Computed values

Cu (No. 225), cleavage fracture on a (100) plane decorated with Mo_Cu substitutional defects, molybdenum sheet concentration 3.92/nm², equivalent to 1 in every 4 primitive planar cells, neutral supercell, to be split at an interlayer distance of 1.79 Å, Mo in the still intact crystal by r2SCAN meta-GGA (remark: estimated from the stress that remains) → length increase ΔL perpendicular to the sheet 0.17 angstrom